- TiPtSi (F$\bar{4}$3m): DFT (LDA) calculated smallest direct gap 1.677 eV
- Ca$_{3}$GaN (Pm$\bar{3}$m): rev-vdW-DF2 density of states within about 0.2 eV of the Fermi level 0.750 states/eV per atom
- LuScV$_{2}$O$_{8}$ (I$\bar{4}$m2): DFT-PBEsol elastic Debye temperature 468.6 K
- Rh4Bi4Se3S (R3), -0.8% uniaxial strain along [11-20]: HISS+SOC calculated band gap 0.75 eV
- ordered In$_{0.5}$Ga$_{0.5}$ (Fd$\bar{3}$m): PBEsol+SOC density of states within about 0.2 eV of the Fermi level 0.455 states/eV per atom
- In$_{2}$AlGa$_{3}$Sb$_{6}$ (P1): MACE-MPA-0 (machine-learned potential) elastic Debye temperature 218.5 K
- ZnPtSb (F-43m): DFT-r2SCAN density 10.69 g/cm³, mean distance to the nearest neighbour 2.682 Å, lattice constant a 6.193 Å, mean distance from the Zn site to its 4 nearest neighbours 2.682 Å
- Y$_{3}$PtAl$_{3}$Sn$_{2}$ (P$\bar{6}$2m): DFT-PBEsol volume 21.4 Å³/atom